Calculated properties

the aqueous equilibrium [FeF2(H2O)4]⁺ ⇌ [FeF2(OH)(H2O)3] + H⁺ by ωB97M-V/C-PCM//B3LYP-D4 with no outer waters and a literature proton hydration energy (remark: the same calculation in ωB97M-V/SMD missed its lab check) => pKa (25 °C) -0.5
the aqueous equilibrium [MoOCl(OH)2(H2O)2] ⇌ [MoOCl(OH)3(H2O)]⁻ + H⁺ by ωB97M-V/C-PCM//B3LYP-D4 with no outer waters and a literature proton hydration energy (remark: the same calculation in ωB97M-V/SMD missed its lab check) => pKa (25 °C) 1.6
deprotonation of [Mn(C₃H₄N₂)(H₂O)₅]²⁺ in water to give [Mn(C₃H₄N₂)(OH)(H₂O)₄]⁺ and H⁺, ligand, in any protonation state: imidazole by PBE0-D3(BJ)/SMD//B3LYP-D4 with no outer waters and a literature proton hydration energy (remark: the same calculation in ωB97M-V/SMD missed its lab check; the method's mean absolute error on like measurements is 4.1 log units) => pKa (25 °C) 12.7
reaction [Sn(H₂PO₄)(H₂O)₄]⁺ ⇌ [Sn(HPO₄)(H₂O)₃] + H₂O + H⁺ in aqueous solution, ligand, in any protonation state: phosphate by ωB97M-V/C-PCM//B3LYP-D4 with no outer waters and a literature proton hydration energy (remark: the same calculation in ωB97M-V/SMD missed its lab check) => pKa (25 °C) -0.7